Calculated properties

With PBEsol, we obtain for Cs3BrI2 (P4/mmm) (+0.5% biaxial strain in the (001) plane) a hole mass (harmonic mean over directions) of 1.047 m_e, an energy relative to the unstrained cell of 0.173 meV/atom and a mean in-plane stress, positive in tension of 0.147 GPa.